First-principles data

[PBE] Sn5S9Se, sheet, +2% biaxial strain in its plane (remark: doubtful): conduction band minimum below the vacuum level = 5.14 eV
[RPBE] SbScSe2Te, sheet, biaxial in-plane strain ε = +1% (remark: doubtful): conduction band minimum below the vacuum level = 4.93 eV
[HSE06@PBE] MoSSe, sheet, +1.5% biaxial strain in its plane (remark: doubtful): conduction band minimum below the vacuum level = 3.78 eV
[PBE] ordered Zn0.5Hg0.5Br2, sheet, biaxial in-plane strain ε = +1.2%: conduction band minimum below the vacuum level = 4.87 eV
[HSEsol] InS, sheet, on the lattice of InSe: conduction band minimum below the vacuum level = 4.64 eV
[optB88-vdW] bismuth triiodide (BiI3), sheet: conduction band minimum below the vacuum level = 4.28 eV
[LDA] CdTeMoO6, sheet: conduction band minimum below the vacuum level = 4.94 eV
[PBEsol] As2S3, sheet, -2% uniaxial strain in its plane, at right angles to a shortest lattice vector: conduction band minimum below the vacuum level = 3.78 eV
[PBE] ordered Ge0.25Sn0.75O, sheet: conduction band minimum below the vacuum level = 2.83 eV
[PBE0@PBE] Ga3SSeTe, sheet: conduction band minimum below the vacuum level = 3.23 eV
[HSE06@PBE] molybdenum ditelluride (MoTe2), sheet, biaxial in-plane strain ε = +1.2%: conduction band minimum below the vacuum level = 3.39 eV
[rSCAN] WSSe, sheet (remark: doubtful): conduction band minimum below the vacuum level = 3.34 eV
[r2SCAN] Sb2Se2SnTe2, sheet (remark: doubtful): conduction band minimum below the vacuum level = 4.24 eV
[PBEsol] AlAs2I2Nb, sheet (remark: doubtful): conduction band minimum below the vacuum level = 5.22 eV
[PBEsol] I2Te2Y, sheet: conduction band minimum below the vacuum level = 4.54 eV
[vdW-DF2] CoNi2Cl6, sheet: conduction band minimum below the vacuum level = 6.19 eV